Computed values

At the PBEsol ΔSCF on HSE06 geometries level, an Al atom (bonded to 4 O at 1.77 to 1.87 Å and 1 Al at 2.80 Å; 1.9 Å from the defect's centre; 3.8 Å into the amorphous Al2O3 from the interface) at an O vacancy (charge 0; 4.2 Å into the amorphous Al2O3 from the interface) in a stack of non-crystalline ZrO₂ layer over a non-crystalline Al₂O₃ underlayer (remark: atoms' shifts narrowly missed their lab check; one small model of the interface; the frozen core made Al's shifts 12% off in test molecules) shows a core-level Al 2p binding-energy shift (relative to the mean line inside the amorphous Al2O3 without the defect) of -0.49 eV, an initial-state part of the Al 2p shift (relative to the mean line inside the amorphous Al2O3 without the defect) of -0.03 eV and a final-state (screening) part of the Al 2p shift (relative to the mean line inside the amorphous Al2O3 without the defect) of -0.46 eV. At the harmonic transition-state theory on rev-vdW-DF2 level, *CH₂CHNCCH₂ → *CH₂CNCCH₂ + *H on the Co/Si-terminated CoSi₂(110) facet (remark: this method missed its lab check on barriers; the surface itself rearranges) shows a log10 of the forward rate constant in s⁻¹ (200 °C) of 6.6, a log10 of the forward rate constant in s⁻¹ (300 °C) of 7.9 and a log10 of the forward rate constant in s⁻¹ (400 °C) of 8.8. At the HSE06 on r2SCAN geometries level, an O atom (bonded to 3 Ga; 3.78 Å from the defect) at an O vacancy holding one H (charge -1; as H on metal; the missing O was bonded to 1 In and 2 Ga; nearest metals Ga at 1.8 Å, Ga at 2.0 Å, In at 2.5 Å, Zn at 3.3 Å and Ga at 3.4 Å) in a-InGaZnO (In:Ga:Zn = 1:4:1) (remark: such values missed their lab check; a learned potential made the glass; it may ionize in a larger cell; metals trap two of the electrons, and in HSE06 such forms are almost never as stable as charge +1) shows a quadrupole coupling C_Q of ¹⁷O of 5.22 MHz. According to r2SCAN, H_i near the o-HfO₂(100)/a-SiO₂ interface (6.4 Å into the amorphous SiO2 from interface 1, bonded to 1 O at charge +1, bonded to 1 Si at charge -1, Fermi level at the VBM of orthorhombic HfO2, against H2 molecules) (remark: one site in one model; its depth differs with its charge; not checked against measurements) has a formation energy (charge -1) of 5.13 eV. At the r2SCAN+rVV10 level, the band of the antisymmetric Si-O stretch of OH bonded to Si (mixed with the bend of OH bonded to Si; 2 modes per cell) at the reacting site before the step O-H* + HfCl4 → O-HfCl3* + HCl on α-quartz SiO₂(0001) with a geminal silanol density of 9.7 nm⁻² (1.4 nm² cell) shows a mean length of the stretching bonds of 1.624 Å, a Cartesian force constant between the bond's two atoms (along the bond) of 26.6 eV/Å² and a share of the named motion in the band of 62 %. According to r2SCAN, a pair of substitutional titanium (replacing aluminum) and interstitial carbon atoms in RuAl (ruthenium monoaluminide) [Pm3̄m] (CsCl type structure, 108-site supercell, 3.39 Å apart, sharing 2 host neighbours, C beside 2 Al and 4 Ru) has a shortest C-Al distance of 1.93 Å. According to optB88-vdW//rev-vdW-DF2, CH₃CH(CH₃)NCHCHNC(CH₂)CH₃ on Al-terminated NiAl(100) (remark: the same calculation in rev-vdW-DF2 missed its lab check) has an adsorption energy (negative if bound) of -5.17 eV and a formation energy (against CH4(g), NH3(g) and H2(g)) of 4.31 eV. According to r2SCAN+rVV10, the reaction SiHCl* → SiCl* + H* (decomposition of an adsorbed fragment; the group's H moves to a surface Ge atom that is two bonds from its site) bridging the two atoms of one dimer (Ge and Ge) on otherwise clean Si(001)-2×1, with its top layer of Ge (2.36 nm² cell) (remark: not checked against measurements) has a reaction energy of 0.29 eV. According to spin-polarized r2SCAN+rVV10 on geometries relaxed without spin, a shorted capacitor of polar (Pca21) Hf0.5Zr0.5O2 (001) on Ti-ended TiN(111) and under Al(111) (8 cation planes thick, ordered alloy, rock-salt TiN and fcc Al strained to fit the film, abrupt single-domain model, polarization counted from cubic fluorite, polarized away from the top interface) (remark: the same calculation in HSE06 missed its lab check; the top electrode is strained by up to 6.9%; an electrode reconstructed; the film became distorted at an interface) has an electron barrier (interface that the polarization points away from) of 1.28 eV, an electron barrier (interface that the polarization points toward) of 0.38 eV, a hole barrier (interface that the polarization points away from) of 3.27 eV and a hole barrier (interface that the polarization points toward) of 4.17 eV. At the transition-state theory on HSE06-D3(BJ)//r2SCAN+rVV10 level, the reaction Co(CO)3(NO) → Co(CO)2(NO)* + CO (neutral ligand's displacement) on hydroxylated m-HfO₂(1̄11) with 2.3 terminal and 2.3 bridging OH groups per nm² (1.31 nm² cell) (remark: not checked against measurements; a higher saddle may lie on the way; its electronic state is in doubt; the products lie above the transition state) shows a log10 of the rate of crossing the barrier in s⁻¹ (from the gas at 1 Torr, per free site, 100 °C) of 0.0, a log10 of the rate of crossing the barrier in s⁻¹ (from the gas at 1 Torr, per free site, 200 °C) of 0.1, a log10 of the rate of crossing the barrier in s⁻¹ (from the gas at 1 Torr, per free site, 300 °C) of 0.2 and a log10 of the rate of crossing the barrier in s⁻¹ (from the gas at 1 Torr, per free site, 400 °C) of 0.4. At the DD-PBE0 on HSE06 geometries level, a nearest-neighbor Cl_{C}–Ti_{Si} pair in 4H-carborundum [P6₃mc] (4H polytype, charge +2, spin 1/2, on the quasi-cubic site of C and the quasi-cubic site of Si, about Cs symmetry, nucleus: Ti with 4 C at 1.96 to 2.34 Å, 1 Cl at 2.42 Å and 1 Si at 2.62 Å, part of the defect and with the most spin) (remark: not checked against measurements) shows a quadrupole coupling eQVzz/h of ⁴⁷Ti of 53.1 MHz. At the PBEsol level, an isolated Cl adatom on a 1T-HfS₂ monolayer (remark: the same calculation in r2SCAN+rVV10 missed its lab check on barriers) shows a hopping diffusion barrier in the easiest direction of 0.382 eV. According to HSE06, a nearest-neighbor Fe_{Ga}–Zn_{Ga} pair in β-gallium sesquioxide (charge -1, spin 5/2, on the Ga site with 4 O at a mean 1.84 Å and the Ga site with 6 O at a mean 2.00 Å, about C1 symmetry, nucleus: Zn with 4 O at 1.92 to 1.96 Å, part of the defect, 3.27 Å from the atom with the most spin) has a quadrupole coupling eQVzz/h of ⁶⁷Zn of 8.53 MHz, a field-gradient asymmetry η of 0.47, a net spin on the atom (in its Voronoi cell) of 0.008 electrons, a net s spin on the atom (in its PAW sphere) of 0.001 electrons, a net p spin on the atom (in its PAW sphere) of 0.003 electrons and a net d spin on the atom (in its PAW sphere) of 0.004 electrons. According to r2SCAN+rVV10, monoclinic (P21/c) ZrO₂ where Al occupies 6.25% of the cation sites and H occupies 3.12% of the anion sites (stress-free, one quasi-random Zr30Al2O62H2 cell) has a mean Bader charge of Al of 2.59 e, a mean Bader charge of Zr of 2.67 e, a mean Bader charge of O of -1.36 e and a mean Bader charge of H of -0.59 e. According to r2SCAN with HSE06 band edges, the point defect Ce_{Ta} in anosovite-type tritantalum pentanitride (on the 4c site with 6 N neighbours at a mean 2.08 Å) (remark: less sure for a partly filled d or f shell; not checked against measurements) has a transition level above valence band (+3/+2) of 0.74 eV and a transition level below conduction band (+3/+2) of 1.53 eV. At the r2SCAN with semicore states level, an O atom (bonded to 1 In, 1 Ga and 2 Zn at 1.83 to 2.36 Å) in a-InGaZnO (In:Ga:Zn = 1:3:6) (defect-free, quenched sample 7) (remark: such values missed their lab check; a learned potential made the glass) shows a quadrupole coupling C_Q of ¹⁷O of -3.52 MHz. At the HSE06 level, a nearest-neighbor Ca_{Al}–Ge_{Al} pair in AlN (aluminium nitride) (charge -1, spin 1/2, about C1 symmetry, nucleus: N with 3 Al at 1.88 to 1.90 Å and 1 Ge at 2.00 Å, 2.0 Å from the atom with the most spin) (remark: this charge is never the stable one) shows an isotropic ¹⁴N hyperfine coupling a of 73.4 MHz, an axial ¹⁴N hyperfine coupling b (A∥ = a + 2b) of 6.22 MHz, a quadrupole coupling eQVzz/h of ¹⁴N of 1.45 MHz, a field-gradient asymmetry η of 0.20, a net spin on the atom (in its Voronoi cell) of 0.143 electrons and a net s spin on the atom (in its PAW sphere) of 0.024 electrons. At the r2SCAN level, bulk BP (F-43m) in which Te substitutes for 3.12% of the P (N_Te = 1.3×10²¹ cm⁻³) (periodic array of neutral dopants, at the undoped r2SCAN lattice) (remark: not checked against measurements) shows a mean linear lattice strain if the cell were freed of 0.482 %, a linear lattice strain per dopant density of 3.60 Å³ and a calculated change in the band gap from the dopants' lattice strain alone of 0.020 eV. According to HSE06 on r2SCAN geometries, an O atom (bonded to 3 In and 1 Zn; 2.94 Å from the defect) at interstitial H (charge +1; as a hydroxyl; nearest metals Zn at 2.3 Å, Zn at 2.3 Å, In at 2.5 Å, In at 2.6 Å and In at 2.7 Å) in amorphous InZnO_x (In/Zn = 5/1) (remark: such values missed their lab check; a learned potential made the glass; the sign means little, as η is near 1) has a quadrupole coupling C_Q of ¹⁷O of 2.93 MHz. According to TASK, N vacancy close to the GaN(0001)/Al₂SiO₅ interface (1.5 Å into the GaN from interface 1, the Ga face, (0001), of GaN against Al2SiO5) (remark: one site in one model; shallow levels aren't counted; the defect moves or rebonds away from this site; includes a wider rearrangement of the stack) has a stable charge with the Fermi level at the VBM of GaN of 3 e and a stable charge with the Fermi level at the CBM of GaN of -1 e. At the PBE0-D3(BJ)//ωB97X-D3(BJ) level, the Nb(CH₃)₄F···Al(CH₃)₂F product complex formed by gas-phase ligand exchange between Nb(CH₃)₃F₂ and Al(CH₃)₃ (singlet) (remark: not checked against measurements) shows an enthalpy at 298 K relative to the separated reactants of -74.9 kJ/mol. At the LAK on r2SCAN geometries level, an In atom (bonded to 5 O at 2.01 to 2.19 Å) in a-InGaZnO (In:Ga:Zn = 1:2:1) (defect-free, quenched sample 5) (remark: such values missed their lab check, which had only other elements; a learned potential made the glass) shows a quadrupole coupling C_Q of ¹¹⁵In of 243 MHz. According to DD-RSH-CAM + a hydrogenic model with r2SCAN's band mass, the point defect Br_{Se} in Zn₃MgSe₄ [P4̄3m] (an ordered alloy) (remark: this method missed its lab check) has a transition level above valence band (+1/0) of 3.34 eV and a transition level below conduction band (+1/0) of 0.03 eV. According to LC-ωPBE-D3(BJ)/SMD//B3LYP-D4, HF-induced Si–N bond scission at the SiF₂-NH unit of the silicon nitride model ring SiF₂NH(SiH₂NH)₃ in water (3 further explicit waters, etchant at 1 mol/L, associative path) (remark: this method missed its lab check; the change with temperature is unreliable; ωB97M-V's Si-N barriers are far below those from measured etch rates) has a log10 of the Eyring rate per bond in s⁻¹ (80 °C, 1 mol/L of etchant) of 6.1.